At the r2SCAN+rVV10 level, La4SiSb2 (I-42d, No. 122) shows a C11 of 106 GPa, a C12 of 36.1 GPa, a C13 of 21.6 GPa, a C33 of 92.8 GPa, a C44 of 23.4 GPa and a C66 of 28.7 GPa.
At the r2SCAN+rVV10 level, C18H16BrN (P-1, No. 2) shows a C45 of 1.7 GPa, a C46 of -0.1 GPa and a C56 of -0.4 GPa.
According to r²SCAN, KClF6 (R-3, No. 148) has a C15 of -0.6 GPa.
At the r2SCAN+U level, Ta3V(PO4)6 (P1, No. 1) shows a C45 of 0.2 GPa, a C46 of -1.3 GPa and a C56 of -9.0 GPa.
According to r2SCAN+rVV10, Rb2PtSeS (Imm2) has a C11 of 118 GPa, a C12 of 17.8 GPa, a C13 of 26.7 GPa, a C22 of 58.6 GPa, a C23 of 20.9 GPa and a C33 of 52.5 GPa.
According to r²SCAN, SrHf7O15 (strontium hafnium oxide) (P-1, No. 2) has a C45 of -2.4 GPa, a C46 of -7.1 GPa and a C56 of -5.3 GPa.
At the r²SCAN level, Zr2Ta4Al3C3 (zirconium tantalum aluminum carbide) (C2/c, No. 15) shows a C46 of 0.0 GPa.
At the r2SCAN+U level, CaWF6 (calcium tungsten fluoride) (R-3, No. 148) (remark: elastically unstable) shows a C15 of 12.4 GPa.
According to r²SCAN, Sc2RhPtGa4 intermetallic (Amm2, No. 38) has a C44 of 31.2 GPa, a C55 of 65.1 GPa and a C66 of 81.8 GPa.
According to r2SCAN+rVV10, BaSr2Al2 (Cmc21) has a C44 of 8.7 GPa, a C55 of 15.6 GPa and a C66 of 5.6 GPa.
At the r²SCAN level, Ti5Si3N (P63/mcm, No. 193) shows a C11 of 359 GPa, a C12 of 96.6 GPa, a C13 of 77.6 GPa, a C33 of 326 GPa and a C44 of 128 GPa.
At the r²SCAN level, CaIrZn11 (C2/m) shows a C46 of 0.1 GPa.
According to r²SCAN, Mo5B2As (I4/mcm, No. 140) has a C11 of 432 GPa, a C12 of 172 GPa, a C13 of 229 GPa, a C33 of 316 GPa, a C44 of 139 GPa and a C66 of 116 GPa.
At the r²SCAN level, LaYMn2Si4 (lanthanum yttrium manganese silicide) (Pm, No. 6) shows a C46 of 3.7 GPa.
At the r2SCAN+U level, CaFe2F10 (calcium iron fluoride) (Pc, No. 7) shows a C46 of 3.9 GPa.
According to r²SCAN, La2RuRh3Si4 (lanthanum ruthenium rhodium silicide) (P-4m2, No. 115) has a C11 of 265 GPa, a C12 of 110 GPa, a C13 of 84.3 GPa, a C33 of 162 GPa, a C44 of 97.4 GPa and a C66 of 124 GPa.
According to r²SCAN, CaZnGa (C2/m) has a C44 of 42.1 GPa, a C55 of 34.2 GPa, a C66 of 47.8 GPa, a C15 of 1.4 GPa, a C25 of 9.2 GPa and a C35 of 0.6 GPa.
According to r2SCAN+rVV10, SrTeSe2 (Pm) has a C11 of 47.4 GPa, a C12 of 15.8 GPa, a C13 of 16.9 GPa, a C22 of 84.0 GPa, a C23 of 30.3 GPa and a C33 of 57.1 GPa.
According to r²SCAN, ScZrFeGe2 (scandium zirconium iron germanide) (C2/m, No. 12) has a C11 of 214 GPa, a C12 of 83.1 GPa, a C13 of 56.0 GPa, a C22 of 208 GPa, a C23 of 70.8 GPa and a C33 of 239 GPa.
At the r²SCAN level, Ti4GaAl intermetallic (C2/m, No. 12) shows a C44 of 109 GPa, a C55 of 60.3 GPa, a C66 of 115 GPa, a C15 of 2.0 GPa, a C25 of 4.4 GPa and a C35 of -14.1 GPa.
At the r2SCAN+U level, Ag2MgFeF7 (Imma) shows a C11 of 142 GPa, a C12 of 68.3 GPa, a C13 of 54.4 GPa, a C22 of 118 GPa, a C23 of 60.7 GPa and a C33 of 98.7 GPa.
At the r²SCAN level, Ba2NiRhIn6 intermetallic (R-3m, No. 166) shows a C11 of 98.5 GPa, a C12 of 40.3 GPa, a C13 of 43.4 GPa, a C33 of 87.1 GPa, a C44 of 43.2 GPa and a C14 of -15.8 GPa.
At the r²SCAN level, YCu6Ge2 (yttrium copper germanide) (P4/mmm, No. 123) shows a C11 of 210 GPa, a C12 of 44.1 GPa, a C13 of 108 GPa, a C33 of 174 GPa, a C44 of 65.7 GPa and a C66 of 29.4 GPa.
At the r2SCAN+rVV10 level, Y3AlC3 (yttrium aluminum carbide) (Pmma, No. 51) shows a C11 of 139 GPa, a C12 of 47.8 GPa, a C13 of 54.9 GPa, a C22 of 167 GPa, a C23 of 48.5 GPa and a C33 of 202 GPa.
According to r2SCAN+rVV10, Ba3Cu2As4 (C2/m) has a C11 of 91.2 GPa, a C12 of 27.6 GPa, a C13 of 26.8 GPa, a C22 of 128 GPa, a C23 of 36.9 GPa and a C33 of 76.1 GPa.
According to r²SCAN, TiTa2Nb2B6 (Cmmm) has a C11 of 595 GPa, a C12 of 116 GPa, a C13 of 157 GPa, a C22 of 582 GPa, a C23 of 152 GPa and a C33 of 503 GPa.
According to r2SCAN+U, Sc2CrVO6 (scandium chromium vanadium oxide) (R3, No. 146) has a C11 of 340 GPa, a C12 of 175 GPa, a C13 of 136 GPa, a C33 of 275 GPa, a C44 of 68.0 GPa and a C14 of 3.2 GPa.
According to r2SCAN+U, RbMnPO4 (P21, No. 4) has a C46 of -1.3 GPa.
According to r2SCAN+rVV10, La4Te3S4 (C2/m, No. 12) has a C44 of 22.8 GPa, a C55 of 20.9 GPa, a C66 of 20.2 GPa, a C15 of 2.5 GPa, a C25 of -0.4 GPa and a C35 of 1.6 GPa.
At the r²SCAN level, BaMg3In2 (C2/m) shows a C46 of 0.3 GPa.
According to r²SCAN, SrRhZn3 intermetallic (C2/m, No. 12) has a C46 of 12.1 GPa.
At the r²SCAN level, Co5Al3 intermetallic (Cmmm, No. 65) shows a C44 of 71.8 GPa, a C55 of 154 GPa and a C66 of 155 GPa.